Calculated properties

compound	space group	case	theory	remark	result
Cu2ZnSiSTe3	No. 8	Se-on-Te substitution (site 1 of 2), 1-in-12 replacement	r2SCAN	-	calculated largest eigenvalue gap in the neighborhood of the Fermi level 0.498 eV; calculated energy gap between occupied and unoccupied states 0.498 eV
NaHS	R3m	-	r2SCAN	-	calculated largest eigenvalue gap in the neighborhood of the Fermi level 3.943 eV; calculated energy gap between occupied and unoccupied states 3.943 eV
Ca2Ga2O5	No. 46	Cd-on-Ga substitution (4-fold site), 25% Cd-doped	TASK	doubtful	calculated largest eigenvalue gap in the neighborhood of the Fermi level 3.759 eV
MgCdZnO3	No. 115	-	mBEEF	-	calculated largest eigenvalue gap in the neighborhood of the Fermi level 1.387 eV; calculated energy gap between occupied and unoccupied states 1.387 eV
Pb5CdSe3Te3	No. 1	neutral Cd-on-Te antisite (next to 6 Pb), 24 atoms per supercell	HSE06	-	calculated largest eigenvalue gap in the neighborhood of the Fermi level 0.649 eV; calculated energy gap between occupied and unoccupied states 0.000 eV
SrGa2S2Se2	Cccm	neutral S-on-Se antisite, 42-atom cell	MS1	-	calculated largest eigenvalue gap in the neighborhood of the Fermi level 2.694 eV; calculated energy gap between occupied and unoccupied states 2.694 eV
GST124	No. 160	-	LDA	-	calculated largest eigenvalue gap in the neighborhood of the Fermi level 0.309 eV; calculated energy gap between occupied and unoccupied states 0.309 eV
ordered PbSn2Se2.5Te0.5	No. 156	-	LDA	-	calculated largest eigenvalue gap in the neighborhood of the Fermi level 0.363 eV; calculated energy gap between occupied and unoccupied states 0.363 eV